Calculated properties

According to r2SCAN+rVV10, antipolar o-Hf0.5Zr0.5O2 (Pbca) with 3.12% of cation sites occupied by La and 3.12% by P (relaxed lattice parameters and positions (zero stress), one Hf15Zr15LaPO64 SQS, no configurational averaging) has an effective coordination number of P of 3.9, a mean bond length of P of 1.559 Å, an effective coordination number of O of 3.2 and a mean bond length of O of 2.102 Å.